DFT results

| Compound | Symmetry | System | Method | Result |
|---|---|---|---|---|
| CoIr7 | Fm-3m | Ni substitutional on Co, on 1 of 4 sublattice sites | DFT (PBEsol) | average DOS within approximately ±0.4 eV of the Fermi level 1.129 states/eV per atom; DOS spin polarization near EF 9.55 %; total magnetization of the cell 5.959 μ_B; largest local magnetic moment (spin contribution) 1.397 μ_B |
| Mg2LaSi2 | I4/mmm | neutral La-on-Mg antisite, 25-atom cell | DFT (PBEsol) | average DOS within approximately ±0.4 eV of the Fermi level 0.476 states/eV per atom |